Calculated properties

Crystal; Functional; Transition-state W–C bond length for the bond being broken [Å]; Magnitude of the TS imaginary frequency with the slab atoms held fixed [cm^-1]; q_Bader(ads) at the TS [e]; Zero-point energy correction to the forward activation energy [eV]
W(CH3)2* dissociation into W(CH3)* and CH3* on W(110); rev-vdW-DF2; 3.33; 61; -0.74; -0.02